Calculated properties

[transition-state theory on HSE06-D3(BJ)//r2SCAN+rVV10 (no better than guessing on published processes)] wz-CoO(0001) (5.7 μ2-OH per nm², standing in for Co's native oxide) compared with amorphous SiO2 (4.1 OH per nm²), initial uptake of (1-ethyl-1,4-cyclohexadiene)(ethylbenzene)ruthenium with no inhibitor, precursor pressure of 10 Pa (remark: r2SCAN+rVV10 missed its lab check on sticking probabilities; first steps on ideal surfaces, not a film's selectivity; one patch of a glass that a learned potential made; the limits are for a further step that takes 1 s or no time; the reference surface relaxed to a lower form; the slab has a lower form; this approach missed its lab check on selectivity; uptake on SiO2 is rough; uptake on oxidised Co may be too low): lower limit of log10 of the uptake rate on oxidised Co over that on SiO2 (150 °C) = -11.1, lower limit of log10 of the uptake rate on oxidised Co over that on SiO2 (250 °C) = -9.7, lower limit of log10 of the uptake rate on oxidised Co over that on SiO2 (350 °C) = -8.2, upper limit of log10 of the uptake rate on oxidised Co over that on SiO2 (150 °C) = -6.0, upper limit of log10 of the uptake rate on oxidised Co over that on SiO2 (250 °C) = -1.8, upper limit of log10 of the uptake rate on oxidised Co over that on SiO2 (350 °C) = -0.1